DFT results

Within r2SCAN meta-GGA, Ga3AsSb2 (space group P-3m1) is found to have a formation energy of 0.02 eV/atom. Pd5Pt3Si4 (space group I-42m) was studied in vdW-DF-cx (remark: doubtful: it includes the strain energy of another functional's geometry), where its formation energy equals -0.65 eV/atom. Ta2VCo2Ru (space group C2/m) was studied in rVV10 (remark: doubtful: it includes the strain energy of another functional's geometry), where its formation energy equals -0.26 eV/atom. CsMg2Zn2As3 (space group Pmmm) was studied in DFT (PBEsol), where its formation energy equals -0.48 eV/atom. Within DFT (PBEsol), SrPtO3 (space group P6_322) is found to have a formation energy of -1.61 eV/atom. Within HSE06 hybrid DFT, Ir4NbV3 (space group I4/mmm) is found to have a formation energy of -0.58 eV/atom. ordered In0.5Al0.5P0.25Sb0.75 (space group R3m) was studied in r2SCAN+D3(BJ), where its formation energy equals -0.22 eV/atom. Within r2SCAN meta-GGA, ScY2AlO6 (space group C2/m) is found to have a formation energy of -3.69 eV/atom. Pd5CdAs (space group P4/mmm) was studied in DFT (PBEsol), where its formation energy equals -0.39 eV/atom. Within MS-B86bl, CaRu2As2 (space group I4/mmm) (remark: doubtful: it includes the strain energy of another functional's geometry) is found to have a formation energy of -0.67 eV/atom. Within DFT (PBEsol), Cs2CdH4 (space group I4/mmm) is found to have a formation energy of -0.15 eV/atom. LiTiPtGa (space group F-43m) was studied in HSE06 hybrid DFT (remark: doubtful: it includes the strain energy of another functional's geometry), where its formation energy equals -0.92 eV/atom.